First-principles data

LaPdP (P63/mmc); r2SCAN; La 5d orbital occupancy per atom 2.0; normalized first moment of the occupied La 5d projected density of states about EF -3.26 eV; La 4f orbital occupancy per atom 0.2; normalized first moment of the occupied La 4f projected density of states about EF -2.37 eV; Pd 4d orbital occupancy per atom 9.2; normalized first moment of the occupied Pd 4d projected density of states about EF -3.79 eV
C6H7ClIN (Pca21, no. 29); r²SCAN+rVV10; C 2p orbital occupancy per atom 2.9; occupied C 2p band center relative to the valence band maximum -4.70 eV; H 1s orbital occupancy per atom 0.6; occupied H 1s band center relative to the valence band maximum -6.33 eV; N 2p orbital occupancy per atom 3.9; occupied N 2p band center relative to the valence band maximum -7.71 eV
Cu1 Fe1 In2 Rh4 (P4/mmm, no. 123); r2SCAN; Fe 3d orbital occupancy per atom 6.3; normalized first moment of the occupied Fe 3d projected density of states about EF -3.87 eV; Rh 4d orbital occupancy per atom 8.5; normalized first moment of the occupied Rh 4d projected density of states about EF -2.25 eV; Cu 3d orbital occupancy per atom 9.7; normalized first moment of the occupied Cu 3d projected density of states about EF -2.19 eV
Bi2 O8 Pd3 Rh1 (P-1, no. 2); r2SCAN; Bi 6s orbital occupancy per atom 1.8; normalized first moment of the occupied Bi 6s projected density of states about EF -9.33 eV; Bi 6p orbital occupancy per atom 1.4; normalized first moment of the occupied Bi 6p projected density of states about EF -4.42 eV; Pd 4d orbital occupancy per atom 8.5; normalized first moment of the occupied Pd 4d projected density of states about EF -2.95 eV
Sr2Pd3 (Immm); r2SCAN; Pd 4d orbital occupancy per atom 9.6; normalized first moment of the occupied Pd 4d projected density of states about EF -2.59 eV
BaCe2Se3 (P-3m1); r²SCAN+rVV10; Ba 5p orbital occupancy per atom 6.0; normalized first moment of the occupied Ba 5p projected density of states about EF -14.40 eV; Ce 5d orbital occupancy per atom 2.0; Ce 4f orbital occupancy per atom 1.3; normalized first moment of the occupied Ce 4f projected density of states about EF -0.65 eV; Se 4p orbital occupancy per atom 4.8
In1 Pt2 Rh1 Sn2 Y3 (Amm2, no. 38); r2SCAN; Y 4d orbital occupancy per atom 2.0; normalized first moment of the occupied Y 4d projected density of states about EF -2.62 eV; Rh 4d orbital occupancy per atom 8.5; normalized first moment of the occupied Rh 4d projected density of states about EF -2.42 eV; Pt 5d orbital occupancy per atom 9.0; normalized first moment of the occupied Pt 5d projected density of states about EF -3.42 eV
Gd3Pt2In3 (P-62m); r2SCAN; In 5s orbital occupancy per atom 1.1; normalized first moment of the occupied In 5s projected density of states about EF -5.58 eV; In 5p orbital occupancy per atom 2.1; normalized first moment of the occupied In 5p projected density of states about EF -2.37 eV
Br1 C1 La2 N3 (Cmmm, no. 65); r2SCAN; La 5d orbital occupancy per atom 1.5; occupied La 5d band center relative to the valence band maximum -2.92 eV; La 4f orbital occupancy per atom 0.2; occupied La 4f band center relative to the valence band maximum -1.69 eV; C 2p orbital occupancy per atom 1.9; occupied C 2p band center relative to the valence band maximum -5.70 eV
Fr1 Gd1 Po2 (R-3m, no. 166); r²SCAN+rVV10; Gd 5d orbital occupancy per atom 1.8; occupied Gd 5d band center relative to the valence band maximum -2.05 eV; Gd 4f orbital occupancy per atom 7.1; occupied Gd 4f band center relative to the valence band maximum -5.41 eV; Po 6p orbital occupancy per atom 4.8; occupied Po 6p band center relative to the valence band maximum -1.59 eV
Ba2 Er1 Np1 S6 (P21/c, no. 14); r²SCAN+rVV10; S 3p orbital occupancy per atom 4.8; occupied S 3p band center relative to the valence band maximum -1.84 eV
C7H8N2OS (P21/c, no. 14); r²SCAN+rVV10; C 2p orbital occupancy per atom 2.7; occupied C 2p band center relative to the valence band maximum -5.16 eV; H 1s orbital occupancy per atom 0.7; occupied H 1s band center relative to the valence band maximum -5.50 eV; O 2p orbital occupancy per atom 4.6; occupied O 2p band center relative to the valence band maximum -3.46 eV
Sc5Ni4Rh (P4/mmm); r2SCAN; Sc 3d orbital occupancy per atom 1.9; normalized first moment of the occupied Sc 3d projected density of states about EF -2.30 eV; Ni 3d orbital occupancy per atom 8.9; normalized first moment of the occupied Ni 3d projected density of states about EF -2.11 eV; Rh 4d orbital occupancy per atom 8.4; normalized first moment of the occupied Rh 4d projected density of states about EF -2.92 eV
Pd1 Se5 V1 (Cmcm, no. 63); r²SCAN+rVV10; Pd 4d orbital occupancy per atom 8.8; normalized first moment of the occupied Pd 4d projected density of states about EF -3.73 eV; V 3d orbital occupancy per atom 3.8; normalized first moment of the occupied V 3d projected density of states about EF -2.46 eV; Se 4p orbital occupancy per atom 4.2; normalized first moment of the occupied Se 4p projected density of states about EF -3.39 eV
LaCoPN (P4/nmm); r2SCAN; La 5d orbital occupancy per atom 1.7; normalized first moment of the occupied La 5d projected density of states about EF -3.50 eV; La 4f orbital occupancy per atom 0.2; normalized first moment of the occupied La 4f projected density of states about EF -2.59 eV; Co 3d orbital occupancy per atom 8.0; normalized first moment of the occupied Co 3d projected density of states about EF -2.19 eV
Ba1 Ca1 Ga2 Zn2 (P-3m1, no. 164); r2SCAN; Ba 5p orbital occupancy per atom 6.0; normalized first moment of the occupied Ba 5p projected density of states about EF -13.90 eV; Zn 3d orbital occupancy per atom 10; normalized first moment of the occupied Zn 3d projected density of states about EF -7.26 eV; Ga 4s orbital occupancy per atom 1.6; normalized first moment of the occupied Ga 4s projected density of states about EF -6.04 eV